Computed values

| Compound | Symmetry | Functional | Total magnetic moment per atom [μ_B/atom] |
|---|---|---|---|
| K3Sr2UTe6 | C2/m | r2SCAN+rVV10 | 0.00 |
| B2 MnNi | Pm-3m | DFT (r2SCAN) | 2.40 |